Simulation summary

KSe4S4 (space group I-4) by DFT-LDA (remark: doubtful: it includes the strain energy of another functional's geometry) => alloy formation enthalpy from the I4̄m2 parent compounds KS₈ and KSe₈ 23.64 meV atom⁻¹